Simulation summary

Calculations on the band of the bend of OH bonded to two Al (mixed with the bend of OH bonded to two Al and Mo; the 2nd highest in wavenumber of 3 such; 5 modes per cell) at the reacting site after the step O-H* + O-MoF5* → (O)2MoF4* + HF (earlier: MoF6 binds at O-H and loses F as HF) on hydroxylated α-Al2O3(0001) (15.3 bridging OH/nm²) (1.4 nm² per periodic cell) with PBEsol (remark: not checked against measurements; the product may have lower forms; rough, from few k-points) yield an infrared band strength per cell, summed over the two in-plane axes of 810 km/mol.
With rev-vdW-DF2, we obtain for the reaction Sc(acac)3* → Sc(CH3C(O)CHC(CH2)O)(acac)2* + H* on Al/Sc-terminated Al3Sc(111) precovered with 10.3 Sc per nm² (2.03 nm² cell, acac: acetylacetonate) (remark: this method missed its lab check on clean surfaces' barriers; the surface itself rearranges) an Ea,app (from the gas-phase reactant) of -10.98 eV.
Calculations on a complex of O-site N and O-site F in HZO (Pc, no. 7) (polar orthorhombic phase, Hf and Zr in alternate (001) planes, charge +1, spin 1/2, on the O site with 1 Hf and 2 Zr at a mean 2.11 Å and the O site with 2 Hf and 1 Zr at a mean 2.11 Å, about C1 symmetry, nucleus: O with 2 Hf at 2.14 to 2.23 Å and 2 Zr at 2.14 to 2.26 Å, 2.79 Å from the atom with the most spin) with HSE06 (remark: this charge is never the stable one) yield a ¹⁷O principal hyperfine coupling constant (smallest in magnitude) of -6.44 MHz, a principal component of A(¹⁷O) with the second-largest magnitude of -6.51 MHz, a ¹⁷O principal hyperfine coupling constant (largest in magnitude) of -19.0 MHz and a core-polarization contribution to the ¹⁷O isotropic hyperfine coupling constant of 3.13 MHz.
With DD-PBE0 on HSE06 geometries, we obtain for interstitial Fe in diamond-cubic Ge (Fd-3m) (at the measured lattice, charge +1, spin 3/2, about C3v symmetry, nucleus: Ge with 4 Ge at 2.43 to 2.49 Å and 1 Fe at 2.57 Å, 2.57 Å from the atom with the most spin) (remark: the isotropic part lacks core polarization) a ⁷³Ge isotropic HF parameter a of 0.68 MHz and a ⁷³Ge axial hyperfine parameter b (defined by A∥ = a + 2b) of 0.45 MHz.
Calculations on a Ga atom (with a share of the trapped electrons; neighbours O at 1.89, 1.90 and 1.90 Å; nearest metal In at 2.70 Å; 1.47 Å from the defect) at an O vacancy (charge 0; the missing O was bonded to 1 In and 2 Ga; nearest metals Ga at 1.5 Å, In at 1.5 Å, Ga at 2.5 Å, Ga at 3.3 Å and In at 3.4 Å) in amorphous In-Ga-O with In:Ga = 1:2 with r²SCAN ΔSCF (remark: not checked against measurements; a learned potential made the glass) yield a Ga 2p chemical shift in binding energy, referenced to the average of all Ga sites in the defect-free film of -0.61 eV.
Calculations on the gas-phase dissociative ionization e⁻ + Pt(MeCp)Me2(NH2) → PtMe2(NH2) + MeCp⁺ + 2 e⁻ with PBE0-D3(BJ)//ωB97X-D3(BJ) (remark: not checked against measurements; a ground state's spin is unsure) yield a minimum energy thermochemically required for the reaction at 0 K of 10.38 eV.
With rev-vdW-DF2, we obtain for the Hf(HF)(NH)F2 adsorbate on the Hf/N-terminated HfN(100) facet (remark: some starts fell apart, so it may be short-lived) a Bader net charge Q_ads of -0.86 e, an adsorption-induced work function change at a coverage of one adsorbate per 1.03 nm² of 0.44 eV and a largest harmonic frequency of the adsorbed species of 3438 1/cm.
Calculations on the V_N + 2H defect close to the interface of Si3N4 on the polar faces of GaN (6.0 Å deep in GaN, interface 2, N-face (000-1) GaN/Si3N4) with r2SCAN (remark: one site in one model; its depth differs with its charge; the same calculation in HSE06 missed its lab check) yield a (+3/+1) charge transition level above the VBM of GaN of 1.19 eV.
Calculations on an O atom (bonded to 3 Ga; 2.00 Å from the defect) at an O vacancy (charge +2; the missing O was bonded to 3 Ga; nearest metals Ga at 1.7 Å, Ga at 2.4 Å, Ga at 2.7 Å, Ga at 2.9 Å and Ga at 3.2 Å) in amorphous Ga-Zn-O with Ga:Zn = 5:1 with r2SCAN (remark: such values missed their lab check; a learned potential made the glass; the sign means little, as η is near 1) yield a NQCC C_Q for ¹⁷O of -4.87 MHz and an asymmetry parameter η of the electric field gradient tensor of 0.90.
Calculations on N on O's site in anatase TiO2 (I41/amd) (net spin 0 μB at charge +1 and 1 μB at charge 0, in a metastable form at charge +1) with HISS (remark: one charge is never the lowest (negative U); a lower electronic state was found; such values missed their lab check) yield a PL band width W(0 K) for electron capture by the +1 state of 0.63 eV.
With DD-PBE0 on HSE06 geometries, we obtain for a complex of Si-site P and Si-site Al in sinoite (disilicon dinitride oxide) (charge +1, spin 1/2, about C1 symmetry, nucleus: Si with 1 O at 1.62 Å and 3 N at 1.70 to 1.76 Å, 1.76 Å from the atom with the most spin) (remark: the isotropic part lacks core polarization) a Fermi-contact hyperfine coupling a for silicon-29 of 26.8 MHz and a b(²⁹Si) (A∥ = a + 2b) of 0.19 MHz.
Calculations on the gas-phase dissociative ionization e⁻ + ScH(NMe2)2 → Sc(NMe2)2⁺ + H + 2 e⁻ with CCSD(T)//ωB97X-D3(BJ) (remark: not checked against measurements) yield a minimum energy thermochemically required for the reaction at 0 K of 8.59 eV.
Calculations on the reaction C2H5* → H* + C2H4(g) (β-hydride elimination; the group's β H atom goes to a surface P atom that is bonded to its site) at two bonded surface atoms (In-C2H5 and bare P) on otherwise clean InP(111)A 2×2 surface (in-plane supercell area 1.80 nm²) with r²SCAN+rVV10 yield a Bader atomic charge Q(In) of the reacting atom in the transition-state structure of 0.96 e, a Bader atomic charge Q(P) of the reacting atom in the transition-state structure of -0.56 e and a Bader atomic charge Q(H) of the reacting atom in the transition-state structure of -0.08 e.
With ωB97M-V//r²SCAN+rVV10, we obtain for the reaction O-Ga(NMe2)2* + H2O → O-Ga(NMe2)(OH)* + HNMe2 (co-reactant's ligand exchange; following O-H* + Ga(NMe2)3 → O-Ga(NMe2)2* + HNMe2; the grafted Ga is bonded to one O and one OH of the surface) on hydroxylated β-Ga2O3(010), with 5.8 terminal OH and 5.8 bridging OH per nm² (1.37 nm² cell) (remark: r2SCAN+rVV10 missed its lab check on barriers; a higher saddle may lie on the way; the saddle covers only a later part of the step) an activation barrier relative to the adsorbed state of 0.70 eV and an apparent barrier referenced to separated reactants of -0.19 eV.
Calculations on the gas-phase ligand-exchange reaction WBr5 + AlI3 → WBr4I + AlBrI2 with PBE0-D3(BJ)//ωB97X-D3(BJ) (remark: not checked against measurements; strong spin-orbit coupling is left out) yield a heat of reaction ΔH at 298 K of -8.2 kJ mol⁻¹.
Calculations on the Ge–Si bond oxidation reaction between GeH(SiH3)(OH)-SiH3 (cluster representation of SiGe) and the aqueous H2O2/HCl system (stepwise oxidation mechanism, with 3 additional explicit waters, etchant as a preformed complex at 1 M) with ωB97M-V/SMD//B3LYP-D4 (remark: this method missed its lab check; ωB97M-V's barriers for Ge and SiGe are far above those from measured etch rates) yield a ΔE‡_elec(gas) contribution to ΔG‡ (25 °C) of 11.4 kJ mol⁻¹, a contribution of implicit solvation to the free energy of activation at 25 °C of 13.9 kJ mol⁻¹, a zero-point vibrational energy (ZPVE) contribution to the Gibbs energy of activation at 25 °C of 6.0 kJ mol⁻¹, a thermal enthalpy contribution to ΔG‡ at 25 °C of -2.8 kJ mol⁻¹ and an entropic contribution (−TΔS‡) to the Gibbs free energy of activation at 25 °C of 60.0 kJ mol⁻¹.
With RPBE on rescaled rev-vdW-DF2 geometries, we obtain for a single Hf-for-Al substitution 2.1 Å under the mixed Al–Ru termination of RuAl(110) (remark: the same calculation in rev-vdW-DF2 missed its lab check on pure metals) a formation energy of substitutional Hf on the Al site (referenced to the elemental solids) of -0.42 eV and a solute segregation energy (zero at the corresponding site 4.2 Å deep, negative where this site is more stable) of -0.08 eV.
With RPBE on rescaled r²SCAN geometries, we obtain for a freestanding [100]-oriented nanowire, 0.83 nm in diameter, of zirconium disilicide (Cmcm, no. 63) (wire stoichiometry Zr4Si8, 12 atoms in the 1D unit cell, temperature 300 K, axial current flow) (remark: not checked against measurements; partly reconstructed from the ideal cut) a ballistic conductance at -0.2 eV relative to the Fermi level of 1.84 G₀, a ballistic conductance at -0.1 eV relative to the Fermi level of 2.04 G₀, a ballistic conductance at +0.1 eV relative to the Fermi level of 2.40 G₀ and a ballistic conductance at +0.2 eV relative to the Fermi level of 3.15 G₀.
With HSE06-D3(BJ)//r²SCAN+rVV10, we obtain for the reaction O-SiH3* + AcOH → O-SiH2(OAc)* + H2 (co-reactant's ligand exchange; following O-H* + SiH3(NiPr2) → O-SiH3* + HNiPr2; the grafted Si is bonded to one O of the surface) on low-cristobalite SiO2(101) carrying 4.9 single (Q³) SiOH groups per 100 Å² (A_cell = 1.63 nm²) (remark: not checked against measurements) a reactant Ead (negative for exothermic adsorption) of -0.85 eV, a reaction energy from separated reactants to separated products of -1.02 eV, an energy of the separated products relative to the separated reactants for the best site identified of -1.29 eV, a relative energy of the adsorbed product state before desorption (separated reactants = 0) of -1.06 eV and an energy change on desorption of the product molecule (adsorbed → gas) of 0.05 eV.
With r2SCAN, we obtain for an ordered alloy with Mg on 1 of 8 Ga sites in GaN (P63mc) (wurtzite structure, neutral Ga7MgN8 cell of symmetry P3m1, in tension along [0001], other stresses relaxed) (remark: run without spin, though a magnetic state lies lower at the highest stress) a strain perpendicular to both the pulling direction and [2-1-10] at 13.6% axial extension of -1.7 % and a strain perpendicular to both the pulling direction and [2-1-10] at 15% axial extension of -1.7 %.
Calculations on a complex of interstitial H and As-site S in zinc-blende gallium arsenide (F-43m, no. 216) (spin-polarized, total moment 0 μB at charge state +2 and 1 μB at charge state +1, not the lowest-energy structure but a metastable one at charge state +2) with r2SCAN (remark: one charge is never the lowest (negative U); the pair isn't bound at some charges) yield an offset ΔQ of the potential energy curve minima for charge states +2 and +1 of 3.46 amu^½ Å and a maximum displacement of any atom between the q = +2 and q = +1 geometries of 0.34 Å.
Calculations on a Ga atom (bonded to 4 O; 3.78 Å from the defect) at an O vacancy (charge 0; the missing O was bonded to 1 Ga and 2 Zn; nearest metals Ga at 1.4 Å, Zn at 1.5 Å, Zn at 1.8 Å, Ga at 3.3 Å and Ga at 3.4 Å) in amorphous Ga-Zn-O with Ga:Zn = 1:1 with HSE06 on r²SCAN geometries (remark: such values missed their lab check; a learned potential made the glass) yield a quadrupole interaction constant C_Q of the ⁷¹Ga nucleus of -17.1 MHz.
Calculations on vacancy-mediated migration of Zr in Al1 C1 Ta2 (P63/mmc, no. 194) (Zr substituting for Al together with an Al vacancy as the initial state, whose lowest-energy solute-vacancy complex places Zr on an Ta site) with r2SCAN (remark: not checked against measurements; activation energies built on it missed their lab check) yield an in-plane migration barrier, (001) plane of 1.41 eV and an energy of the highest solute–vacancy exchange transition state above the lowest-energy solute–vacancy pair of 1.41 eV.
Calculations on Ti(C6H6)2 adsorbed on Si-terminated C54-TiSi2(111) precovered with 8.8 Cl per nm² (1.82 nm² cell) with optB88-vdW//rev-vdW-DF2 (remark: the same calculation in rev-vdW-DF2 missed its lab check on clean surfaces; the surface itself rearranges; an adsorbed state may be short-lived; the layer has a lower arrangement that the search missed; may include a further rebuilding of the surface) yield an Ead (negative = bound) of -1.69 eV.